* trigonal In2AlAs2Sb(11-20) surface (#156), 6.5 Å thick film: DFT-HSE06 VBM depth below vacuum 5.32 eV
* scheelite zirconium germanate(001) surface, 5.3 Å thick film: DFT-PBEsol VBM depth below vacuum 7.44 eV
* trigonal Ga3SbAs2(11-20) surface (#156), 6.3 Å thick film: DFT-PBE VBM depth below vacuum 4.87 eV
* trigonal GaAlNAs(11-20) surface (#156), 7.2 Å thick film: DFT-r2SCAN VBM depth below vacuum 5.22 eV
* monoclinic ZrSn2S6 (#12), freestanding sheet, 1-layer: DFT (LDA) VBM depth below vacuum 6.80 eV
* cubic lithium iodide(001) surface, 8.9 Å thick film: RPBE VBM depth below vacuum 5.81 eV [expt.: LiI (Fm-3m): ionisation energy = 7.3 eV (photoemission threshold)]
* tetragonal yttrium tantalate(100) surface (#119), 4.0 Å thick film: DFT-PBEsol VBM depth below vacuum 7.07 eV
* θ-aluminium oxide(100) surface, 17.4 Å thick film: DFT-PBE VBM depth below vacuum 6.82 eV
* ZnSiN2 (P3m1), (11-20) surface, 6.1 Å film: DFT-PBEsol VBM depth below vacuum 5.44 eV
* cubic strontium hydride(111) surface (#225), 16.9 Å thick film: DFT-PBEsol VBM depth below vacuum 3.91 eV
* β-silicon nitride(0001) surface (#176), 7.3 Å thick film: revPBE+D3(BJ) VBM depth below vacuum 5.67 eV
* KNaTe (Pnma), (001) surface, 18.7 Å film: PBEsol+D3(BJ) VBM depth below vacuum 3.59 eV
* rhombohedral BiSbSTe2 (#160), freestanding sheet, layer count 3: DFT-HSE06 (remark: doubtful) VBM depth below vacuum 4.21 eV
* tetragonal tungstic oxide(100) surface (#130), 13.2 Å thick film: DFT (LDA) VBM depth below vacuum 8.68 eV
* tetragonal Cd2ZnSSe2(100) surface (#119), 6.3 Å thick film: DFT-r2SCAN VBM depth below vacuum 5.87 eV
* orthorhombic magnesium orthosilicate(010) surface (#55), 4.4 Å thick film: DFT-PBEsol VBM depth below vacuum 5.17 eV
* rocksalt sodium bromide(001) surface, 11.8 Å thick film: PBE+D3 VBM depth below vacuum 6.38 eV
* gallium(III) nitride, (10-10) surface slab, ≈8-Å-thick layer: DFT (LDA) VBM depth below vacuum 6.04 eV
* tetragonal CdZn2S3(100) surface (#119), 3.9 Å thick film: DFT-PBE VBM depth below vacuum 5.99 eV
* monoclinic yttrium(III) chloride (#12), freestanding sheet, layer count 2: HSE06@PBE VBM depth below vacuum 9.26 eV
* zincblende Si0.5Ge0.5(110) surface, d_slab = 17.6 Å, hydrogen termination: DFT-PBEsol VBM depth below vacuum 4.38 eV
* monoclinic CdZn2SSe2(010) surface (#8), 8.1 Å thick film: DFT (LDA) VBM depth below vacuum 6.03 eV
* BiPTa2O4S4 (Cm), sheet, 2 layers: DFT-PBE (remark: doubtful) VBM depth below vacuum 5.86 eV
* 2H-aluminium phosphide(11-20) surface, 9.7 Å thick film: DFT-PBEsol VBM depth below vacuum 5.81 eV
* HfO2 (Pca21), (010) surface, 10.1 Å film: DFT-PBEsol VBM depth below vacuum 7.10 eV
* β-silicon carbide(110) surface, d_slab = 14.0 Å, hydrogen termination: HSE06@PBE VBM depth below vacuum 5.65 eV
* orthorhombic SnHfS3(010) surface (#62), 5.5 Å thick film: DFT-PBEsol VBM depth below vacuum 5.80 eV
* rhombohedral ordered In0.5Al0.5Sb(11-20) surface (#160), 6.8 Å thick film: revTPSS VBM depth below vacuum 4.82 eV
* GaS (R-3m), sheet, 2 layers: PBE+D3(BJ) VBM depth below vacuum 5.95 eV [expt.: GaS (P63/mmc): ionisation energy = 6.5 eV]
* Ga2AsBi (R3m), (11-20) surface, 8.4 Å film: DFT (LDA) VBM depth below vacuum 4.60 eV
* beta-InGaO3(100) surface, 12.7 Å thick film: DFT-r2SCAN VBM depth below vacuum 6.92 eV
* BeSnP2, (110) surface slab, ca. 10 Å thick, in the ordered crystal's own setting, outermost P sites occupied by Sb: DFT (LDA) VBM depth below vacuum 4.80 eV